[r²SCAN] Ge, substitutional As, at the measured lattice, charge +1 (remark: such values missed their lab check; one k-point can split like atoms by about 0.3 eV): initial-state Ge 2p core-level shift (CLS) in binding energy vs. pristine bulk, mean over 4 atoms 2.5 Å from the defect centre = 0.60 eV, initial-state Ge 2p core-level shift (CLS) in binding energy vs. pristine bulk, mean over 12 atoms 4.0 Å from the defect centre = 0.24 eV